the cesium copper fluoride CsCu2F5 (P2_1/c) was studied in r2SCAN+U, where its shortest Cu–F bond length equals 1.86 angstrom and its shortest Cs–F bond length equals 2.94 angstrom. Within r2SCAN meta-GGA, Cu2Au3 intermetallic (I4/mmm) is found to have a bulk modulus of 155 GPa. Cu4Tl3NaTe2O12 (C2/m) was studied in r2SCAN+U, where its size of the spin moment per copper atom with spin-orbit interaction included equals 0.68 μ_B. UOSeBr (R3m) was studied in r2SCAN+rVV10, where its density-of-states mass of conduction electrons equals 5.2 mₑ, its conduction band effective density of states Nc at 300 K equals 3e+20 cm⁻³, its energy of the next same-spin conduction band above the lowest conduction band equals 0.06 eV, its separation between the spin-up and spin-down conduction band minima equals 0.55 eV, its effective hole mass equals 8.0 mₑ and its hole density-of-states effective mass equals 5.3 mₑ. Within r2SCAN+rVV10, C12H16N2O12 (P-1) is found to have a C 2p orbital occupancy per atom of 2.3, an occupied C 2p band center relative to the valence band maximum of -5.43 eV, a H 1s orbital occupancy per atom of 0.5, an occupied H 1s band center relative to the valence band maximum of -6.10 eV, an O 2p orbital occupancy per atom of 4.7 and an occupied O 2p band center relative to the valence band maximum of -3.60 eV. Within r2SCAN+rVV10, C24H20N4 (I-42m) is found to have a C 2p orbital occupancy per atom of 2.8, an occupied C 2p band center relative to the valence band maximum of -5.34 eV, a H 1s orbital occupancy per atom of 0.7, an occupied H 1s band center relative to the valence band maximum of -6.01 eV, a N 2p orbital occupancy per atom of 3.4 and an occupied N 2p band center relative to the valence band maximum of -4.07 eV. Within r2SCAN meta-GGA, BaMgRhIn2 intermetallic (P4/mmm) is found to have an unscreened Drude plasma energy of 2.79 eV, a lowest-energy plasmon of 10.98 eV, a fraction of incident sunlight absorbed by an opaque specimen of 53 %, a fraction of daylight transmitted by a 10-nm-thick film of 24 %, a hyperbolic window width of 0.00 eV and an interband ε2 averaged over 800–2500 nm of 13. Ca2Pt4Al3Sn (P-4m2) was studied in r2SCAN meta-GGA, where its EFG tensor eigenvalue Vzz for Ca equals 1.22 ×10²¹ V/m², its (Vxx − Vyy)/Vzz at the Ca site equals 0.40, its absolute value of the nuclear quadrupole coupling constant of calcium equals 1.20 MHz, its highest nuclear quadrupole resonance frequency of calcium equals 0.253 MHz, its EFG tensor eigenvalue Vzz for Sn equals -3.43 ×10²¹ V/m² and its (Vxx − Vyy)/Vzz at the Sn site equals 0.00.